| compound | symmetry | functional | remark | result |
|---|---|---|---|---|
| trigonal PdB | P-3m1 | r²SCAN | - | density of states within about 0.2 eV of the Fermi level 0.100 states/eV per atom; shear modulus (Hill average) 71.64 GPa; Young's modulus (Hill average) 190.6 GPa; elastic constant C11 276.8 GPa; elastic constant C12 130.3 GPa; elastic constant C13 128.1 GPa |
| monoclinic ordered AlSb0.6As0.4 | Cm | GGA-PBEsol | without LO-TO splitting | highest zone-center phonon 342 cm-1 |